Simulation summary

As4In5N (R3m) was studied in BEEF-vdW, where its formation energy per atom equals -0.02 eV atom⁻¹.
Br4Ca2Cl2KNa (Amm2) was studied in TM, where its formation energy per atom equals -2.19 eV atom⁻¹.
Ti3NbC2N2 (P4mm) was studied in MS1 (remark: doubtful: it includes the strain energy of another functional's geometry), where its formation energy per atom equals -1.24 eV atom⁻¹.
Within r2SCAN, F6HfRbTl (P312) is found to have a formation energy per atom of -3.39 eV atom⁻¹.
Within RPA@r2SCAN, Al4CuRh3 (P4/mmm) is found to have a formation energy per atom of -0.88 eV atom⁻¹.
Br6Tl2Zr (R-3) was studied in LDA, where its formation energy per atom equals -1.44 eV atom⁻¹.
Within MS-B86bl, SrCd2Si2 (I4/mmm) (remark: doubtful: it includes the strain energy of another functional's geometry) is found to have a formation energy per atom of -0.16 eV atom⁻¹.
Within LDA, LiNPb (P6_3mc) (remark: doubtful: it includes the strain energy of another functional's geometry) is found to have a formation energy per atom of -0.14 eV atom⁻¹.
Al2Ga2In3Sb7 (R3m) was studied in MS-PBEl (remark: doubtful: it includes the strain energy of another functional's geometry), where its formation energy per atom equals -0.12 eV atom⁻¹.
Within LAK, AgCuMgY (F-43m) is found to have a formation energy per atom of -0.16 eV atom⁻¹.
C3Hf2Mo2N (Pmmm) was studied in LDA, where its formation energy per atom equals -0.69 eV atom⁻¹.
Al3Mg2O8Sc (R-3m) was studied in PBEsol, where its formation energy per atom equals -3.13 eV atom⁻¹.
Within revTPSS, AgLa5S8 (F-43m) (remark: doubtful: it includes the strain energy of another functional's geometry) is found to have a formation energy per atom of -1.85 eV atom⁻¹.
Within TM, IrPdSi2 (Pmc2_1) is found to have a formation energy per atom of -0.70 eV atom⁻¹.
Li2O3Zr (Cmmm) was studied in PBEsol, where its formation energy per atom equals -2.80 eV atom⁻¹. Measurements on Li2O3Zr (C2/c) find a formation enthalpy of -1762.3 kJ/mol (298 K).
Fe4Pt4AlGa (P2/m) was studied in PBEsol, where its formation energy per atom equals -0.34 eV atom⁻¹.
H4In3Se4Tl (P1) was studied in PBEsol (remark: doubtful: it includes the strain energy of another functional's geometry), where its formation energy per atom equals -0.24 eV atom⁻¹.
Within HSE06, Cs2NbRbSe3Te (Cm) is found to have a formation energy per atom of -1.19 eV atom⁻¹.
Within PBEsol, AgHfTi (P4/nmm) is found to have a formation energy per atom of -0.10 eV atom⁻¹.
Bi3Ga7P2Sb2 (R3m) was studied in LDA (remark: doubtful: it includes the strain energy of another functional's geometry), where its formation energy per atom equals -0.07 eV atom⁻¹.
Cd3S3Se2Zn2 (R3m) was studied in PBEsol, where its formation energy per atom equals -0.63 eV atom⁻¹.
CuBO2 (I-42d) was studied in RPA@r2SCAN, where its formation energy per atom equals -1.70 eV atom⁻¹.
Within PET-OMat-S (machine-learned potential), CrNb2V3 (Cmmm) is found to have a formation energy per atom of 0.06 eV atom⁻¹.
Within PET-MAD-S 1.6 (machine-learned potential), Hg7Se5Te2 (R-3m) is found to have a formation energy per atom of -0.09 eV atom⁻¹.
Within r2SCAN, BaGeSnZn2 (I4mm) is found to have a formation energy per atom of -0.43 eV atom⁻¹.
Within r2SCAN, GeMo2 (I4/mmm) is found to have a formation energy per atom of 0.02 eV atom⁻¹.
GaInTe3 (Cmc2_1) was studied in PBEsol+D3(BJ) (remark: doubtful: it includes the strain energy of another functional's geometry), where its formation energy per atom equals -0.20 eV atom⁻¹.
AlAs2In2N (P3m1) was studied in PBEsol, where its formation energy per atom equals -0.16 eV atom⁻¹.
Within SevenNet-l3i5 (machine-learned potential), Sb2OSe2 (Cmc21) is found to have a formation energy per atom of -0.53 eV atom⁻¹.
CrF6Rb (R-3) was studied in LDA (remark: doubtful: it includes the strain energy of another functional's geometry), where its formation energy per atom equals -2.66 eV atom⁻¹.
C4N4PtZn (P4_2/mcm) was studied in PBEsol, where its formation energy per atom equals 0.16 eV atom⁻¹.
In2Ga2BAs5 (I-4m2) was studied in LAK (remark: doubtful: it includes the strain energy of another functional's geometry), where its formation energy per atom equals -0.19 eV atom⁻¹.